DFT results

formula; system; theory; remark; result
aqueous cleavage of the Si-O bond of Si(OH)2-O in the ring Si(OH)2O(Si(OH)2O)2 (a cluster model of strained SiO2) by water (helped by H3PO4); 3 additional explicit water molecules, 1 M etchant, associative mechanism; LC-ωPBE-D3(BJ)/SMD//B3LYP-D4; "this method missed its lab check; the change with temperature is unreliable"; "log10 k (Eyring, per bond, k in s⁻¹, 80 °C, 1 M etchant) 0.7; log10 k (Eyring, per bond, k in s⁻¹, 160 °C, 1 M etchant) 0.5"
aqueous Si-N bond scission in SiF₃-NHSiH₃ (a cluster representing silicon nitride) by H₃PO₄ in the presence of H₃O⁺; associative reaction path, 1 M etchant as a preformed complex, 3 added explicit waters; PBE0-D3(BJ)/SMD//B3LYP-D4; "this method missed its lab check; the change with temperature is unreliable; ωB97M-V's Si-N barriers are far below those from measured etch rates"; "decadic logarithm of the Eyring–Polanyi rate per bond in s⁻¹ at 80 °C with the pre-formed etchant complex at 1 mol dm⁻³ 4.9; decadic logarithm of the Eyring–Polanyi rate per bond in s⁻¹ at 160 °C with the pre-formed etchant complex at 1 mol dm⁻³ 6.2"
the aqueous cleavage of the Sc-N bond of Sc(OH)2(H2O)-NHSc(OH)2(H2O) (a cluster model of ScN) by acid hydrolysis with H3O⁺; 3 further explicit waters, etchant at 1 mol/L, hydrolysis; ωB97M-V/C-PCM//B3LYP-D4; "this method missed its lab check; the change with temperature is unreliable; the metal has fewer neighbors than in many solids, so may react far more easily than its film; the metal may hold too few waters; ωB97M-V's barriers on metals are below measured ones; forms with a further bridge, which can be much lower, were left out"; "log10 k (Eyring, per bond, k in s⁻¹, 80 °C, 1 M etchant) 2.5; log10 k (Eyring, per bond, k in s⁻¹, 160 °C, 1 M etchant) 4.2"
HCl-induced indium–nitrogen bond cleavage in [In(OH)₃–NH₂]⁻(aq) (a molecular model of InN under basic conditions); route starting with metal binding of the new group, in 1 M pre-associated etchant with 3 extra explicit solvent waters; LC-ωPBE-D3(BJ)/SMD//B3LYP-D4; "this method missed its lab check; the change with temperature is unreliable; the metal has fewer neighbors than in many solids, so may react far more easily than its film; the metal may hold too few waters; ωB97M-V's barriers on metals are below measured ones"; decadic logarithm of the Eyring–Polanyi rate per bond in s⁻¹ at 80 °C with the pre-formed etchant complex at 1 mol dm⁻³ 7.2
HF-aided reaction of Si(OH)₃-NHSiH₃ (SiN cluster model) with liquid water to break the Si-N bond; 3 additional explicit water molecules, 1 M etchant, associative mechanism; LC-ωPBE-D3(BJ)/SMD//B3LYP-D4; "this method missed its lab check; the change with temperature is unreliable; ωB97M-V's Si-N barriers are far below those from measured etch rates"; log10 k (Eyring, per bond, k in s⁻¹, 80 °C, 1 M etchant) 3.4
wet-etch step in which aqueous F⁻ breaks the Si-O bond of the SiO₂ cluster model Si(OH)₃-OSi(OH)₃; 4 additional explicit water molecules, 1 M etchant, associative mechanism; r2SCAN-D4/SMD//B3LYP-D4; "this method missed its lab check; the change with temperature is unreliable"; log10 k (Eyring, per bond, k in s⁻¹, 80 °C, 1 M etchant) 4.1
hydrolytic cleavage by H₃O⁺(aq) of the Si–O bond in Si(OH)F₂-OH; 3 additional explicit water molecules, 1 M etchant, associative mechanism; LC-ωPBE-D3(BJ)/SMD//B3LYP-D4; "this method missed its lab check; the change with temperature is unreliable; probably too high, as the hydronium must stay beside the bond"; "log10 k (Eyring, per bond, k in s⁻¹, 80 °C, 1 M etchant) 1.7; log10 k (Eyring, per bond, k in s⁻¹, 160 °C, 1 M etchant) 1.9"
Si–O bond cleavage at Si(OH)₂-O in the Si(OH)₂O(SiH₂O)₂ ring (a cluster model of strained SiO₂) by H₃PO₄ in aqueous solution; 3 additional explicit water molecules, 1 M etchant, associative mechanism; LC-ωPBE-D3(BJ)/SMD//B3LYP-D4; "this method missed its lab check; the change with temperature is unreliable"; "log10 k (Eyring, per bond, k in s⁻¹, 80 °C, 1 M etchant) 0.1; log10 k (Eyring, per bond, k in s⁻¹, 160 °C, 1 M etchant) 0.4"
HF attack on a TiF₃-OTi(OH)₃ cluster representing TiO₂ with Ti–O bond rupture in aqueous medium; 3 additional explicit H₂O, etchant at 1 mol L⁻¹, path starting with binding of the new group at the metal center; r2SCAN-D4/SMD//B3LYP-D4; "this method missed its lab check; the change with temperature is unreliable; rough, as its top isn't a saddle; the metal has fewer neighbors than in many solids, so may react far more easily than its film; the metal may hold too few waters; ωB97M-V's barriers on metals are below measured ones; forms with a further bridge, which can be much lower, were left out"; log10 k (Eyring, per bond, k in s⁻¹, 80 °C, 1 M etchant) 4.7
aqueous cleavage of the Si-H bond of SiH(SiH3)2-H (a cluster model of silicon) by HF with acetic acid; associative reaction path, 1 M etchant as a preformed complex, 3 added explicit waters; ωB97M-V/C-PCM//B3LYP-D4; "this method missed its lab check; the change with temperature is unreliable"; decadic logarithm of the Eyring–Polanyi rate per bond in s⁻¹ at 80 °C with the pre-formed etchant complex at 1 mol dm⁻³ -3.8
wet-etch step in which aqueous F⁻ breaks the Si-O bond of the SiO₂ cluster model Si(OH)₃-OSiH₃; 3 additional explicit water molecules, 1 M etchant, associative mechanism; ωB97M-V/C-PCM//B3LYP-D4; "this method missed its lab check; the change with temperature is unreliable"; log10 k (Eyring, per bond, k in s⁻¹, 80 °C, 1 M etchant) 3.3
HF attack on a Ga(OH)₂(H₂O)-PH₂ cluster representing GaP with Ga–P bond rupture in aqueous medium; no further explicit waters, etchant at 1 mol/L, a path on which the metal first binds the new group; LC-ωPBE-D3(BJ)/SMD//B3LYP-D4; "this method missed its lab check; the change with temperature is unreliable; the metal has fewer neighbors than in many solids, so may react far more easily than its film; the metal may hold too few waters; ωB97M-V's barriers on metals are below measured ones"; log10 k (Eyring, per bond, k in s⁻¹, 80 °C, 1 M etchant) 3.1